Formula	System	Method	Remark	Bader charge on the reacting Ta atom in the transition state [e]	Bader charge on the reacting N atom in the transition state [e]	Bader charge on the reacting C atom in the transition state [e]	Bader charge on the reacting H atom in the transition state [e]
uncovered cubic TaN(100) in a distorted form	reaction HfCpCl3 → C5H4Cl3Hf* + H* (by C-H scission, with the H going to the surface's N; HfCpCl3 = trichloro(cyclopentadienyl)hafnium), slab cell with a surface area of 1.54 nm²	r2SCAN+rVV10	a structure isn't fully relaxed; the ideal slab's distortion is peculiar to this cell	1.86	-1.73	-0.52	0.37